DFT results

## yttrium iron iodide Y7FeI12 (R-3)
PBEsol results
mean density of states in a window of roughly ±0.4 eV centred on EF: 0.476 states/eV per atom
spin polarization P close to the Fermi level: -10.26 %
maximum site-projected spin moment: 0.061 μB

## platinum palladium silicide PtPdSi (P4/nmm)
r2SCAN results
mean density of states in a window of roughly ±0.4 eV centred on EF: 0.206 states/eV per atom

## titanium molybdenum germanide TiMo5Ge2 (P-4m2), V_Mo^× (next to 2 Ti), 32 atoms/cell
r2SCAN results
mean density of states in a window of roughly ±0.4 eV centred on EF: 0.513 states/eV per atom

## delafossite PtCoO2, W_Pt, sublattice concentration 1/7
HSE06 results
mean density of states in a window of roughly ±0.4 eV centred on EF: 0.095 states/eV per atom
spin polarization P close to the Fermi level: -0.24 %
total magnetization of the cell: 2.963 μB